{"formula": "reaction Zr(CH3O)(MeCp)(CH3)* → Zr(MeCp)(CH3)* + CH3O* on Si-terminated ZrSi2(021) (axes c < a < b)", "xc": "rev-vdW-DF2", "Zr-O distance in the transition state (breaking bond) [Å]": 2.81, "magnitude of the transition state's imaginary frequency (rigid slab) [cm-1]": 68, "net Bader charge on the adsorbate in the transition state [e]": -0.16, "zero-point correction to the forward barrier [eV]": -0.01}